Simulation summary

When niobium vanadium gallium fluoride (NbV2Ga3F18) (space group #2) is calculated with HSE, the calculated bandgap is 1.1 eV.

We ran r²SCAN on the Cu3Au-type NbIr3(311) surface (7.0 Å film) and found that its calculated bandgap is 0.0 eV.

We ran HISS+SOC on barium indium arsenide (Ba3In2As4) (space group #12) and found that its calculated bandgap is 0.8 eV.

We ran HSE on Mg2Cd2Zn4Te5Se3 (space group Pm) and found that its calculated bandgap is 1.7 eV.